We ran r²SCAN on an O atom (bonded to 2 Ga and 1 Zn at 1.82 to 2.05 Å) in amorphous Ga-Zn oxide (Ga:Zn = 1:1) (defect-free, quenched sample 3) (remark: such values missed their lab check; a learned potential made the glass) and found that its ¹⁷O quadrupolar coupling constant C_Q is 3.64 MHz and its asymmetry parameter η of the electric field gradient tensor is 0.70.
We ran HSE06 on r2SCAN geometries on an O atom (bonded to 1 In, 1 Ga and 1 Zn; 3.11 Å from the defect) at an O vacancy with one H 2.4 Å away (charge -1; as H on metal; the missing O was bonded to 2 In, 1 Ga and 1 Zn; the metals nearest to the vacant site are In at 1.7 Å, Ga at 1.9 Å, Zn at 2.3 Å, In at 2.6 Å and Zn at 3.4 Å) in amorphous phase of In-Ga-Zn-O with 1:3:6 cation stoichiometry (remark: such values missed their lab check; a learned potential made the glass; it may ionize in a larger cell; metals trap two of the electrons, and in HSE06 such forms are almost never as stable as charge +1) and found that its ¹⁷O quadrupolar coupling constant C_Q is 5.20 MHz.
When an O atom (bonded to 2 In, 1 Ga and 1 Zn at 1.89 to 2.43 Å) in amorphous phase of In-Ga-Zn-O with 2:3:1 cation stoichiometry (defect-free, quenched sample 5) is calculated with HSE06 on r2SCAN geometries (remark: such values missed their lab check; a learned potential made the glass), the ¹⁷O quadrupolar coupling constant C_Q is -3.72 MHz.
When an O atom (bonded to 4 In at 2.07 to 2.27 Å) in amorphous In-Zn oxide (In:Zn = 2:1) (defect-free, quenched sample 3) is calculated with HSE06 on r2SCAN geometries (remark: such values missed their lab check; a learned potential made the glass), the ¹⁷O quadrupolar coupling constant C_Q is -2.57 MHz.
When an O atom (bonded to 4 Zn; 3.83 Å from the defect) at interstitial H (charge +1; as a hydroxyl; nearest metals Zn at 2.4 Å, Ga at 2.4 Å, Zn at 2.5 Å, Zn at 2.7 Å and Ga at 2.9 Å) in amorphous Ga-Zn oxide (Ga:Zn = 1:2) is calculated with HSE06 on r2SCAN geometries (remark: such values missed their lab check; a learned potential made the glass), the ¹⁷O quadrupolar coupling constant C_Q is 4.34 MHz.
We ran LAK on r2SCAN geometries on an O atom (bonded to 2 In and 1 Ga; 2.54 Å from the defect) at an O vacancy holding two H (charge 0; as two H on metals; the missing O was bonded to 2 In and 2 Ga; nearest metals Ga at 2.0 Å, Ga at 2.0 Å, In at 2.6 Å, In at 2.6 Å and Ga at 3.5 Å) in amorphous InGaO_x (In/Ga = 2/1) (remark: such values missed their lab check; a learned potential made the glass) and found that its ¹⁷O quadrupolar coupling constant C_Q is 4.47 MHz.
We ran LAK on r2SCAN geometries on an O atom (bonded to 3 In; 3.33 Å from the defect) at interstitial H (charge -1; as a hydroxyl; nearest metals Ga at 2.5 Å, In at 2.7 Å, In at 2.9 Å, In at 2.9 Å and In at 3.0 Å) in amorphous phase of In-Ga-Zn-O with 3:2:1 cation stoichiometry (remark: such values missed their lab check; a learned potential made the glass; it may ionize in a larger cell; metals trap two of the electrons, and in HSE06 such forms are almost never as stable as charge +1; includes a lasting rearrangement of the glass) and found that its ¹⁷O quadrupolar coupling constant C_Q is 5.03 MHz.
When an O atom (bonded to 1 In and 3 Ga; to 1 In and 2 Ga without the defect; 3.82 Å from the defect) at an O vacancy (charge 0; the missing O was bonded to 3 Ga; nearest metals Ga at 1.9 Å, Ga at 2.2 Å, Ga at 2.4 Å, Ga at 2.6 Å and Ga at 3.9 Å) in amorphous In-Ga oxide (In:Ga = 1:5) is calculated with r²SCAN (remark: such values missed their lab check; a learned potential made the glass), the ¹⁷O quadrupolar coupling constant C_Q is -2.21 MHz and the asymmetry parameter η of the electric field gradient tensor is 0.82.
When an O atom (bonded to 4 Zn; 3.05 Å from the defect) at interstitial H (charge +1; as a hydroxyl; nearest metals Zn at 2.3 Å, Zn at 2.3 Å, Zn at 2.6 Å, Zn at 2.6 Å and Zn at 2.7 Å) in amorphous In-Zn oxide (In:Zn = 1:5) is calculated with r²SCAN (remark: such values missed their lab check; a learned potential made the glass), the ¹⁷O quadrupolar coupling constant C_Q is -1.17 MHz and the asymmetry parameter η of the electric field gradient tensor is 0.46.
We ran HSE06 on r2SCAN geometries on an O atom (bonded to 1 In, 1 Ga and 1 Zn; 3.39 Å from the defect) at interstitial H (charge -1; as a hydroxyl; nearest metals Ga at 2.4 Å, Ga at 2.4 Å, Ga at 2.5 Å, In at 2.6 Å and Ga at 2.8 Å) in amorphous phase of In-Ga-Zn-O with 1:4:1 cation stoichiometry (remark: such values missed their lab check; a learned potential made the glass; metals trap two of the electrons, and in HSE06 such forms are almost never as stable as charge +1; includes a lasting rearrangement of the glass) and found that its ¹⁷O quadrupolar coupling constant C_Q is -4.88 MHz.
When an O atom (bonded to 3 In and 1 Zn; to 4 In without the defect; 2.79 Å from the defect) at an O vacancy holding one H (charge -1; as H on metal; the missing O was bonded to 4 In; nearest metals In at 1.9 Å, In at 2.0 Å, In at 2.3 Å, In at 2.9 Å and Zn at 3.7 Å) in amorphous InZnO_x (In/Zn = 5/1) is calculated with r²SCAN (remark: such values missed their lab check; a learned potential made the glass; it may ionize in a larger cell; metals trap two of the electrons, and in HSE06 such forms are almost never as stable as charge +1), the ¹⁷O quadrupolar coupling constant C_Q is 2.59 MHz and the asymmetry parameter η of the electric field gradient tensor is 0.33.
We ran r²SCAN on an O atom (bonded to 2 Ga and 1 Zn at 1.84 to 2.00 Å) in amorphous phase of In-Ga-Zn-O with 1:3:2 cation stoichiometry (defect-free, quenched sample 6) (remark: such values missed their lab check; a learned potential made the glass) and found that its ¹⁷O quadrupolar coupling constant C_Q is 4.85 MHz and its asymmetry parameter η of the electric field gradient tensor is 0.55.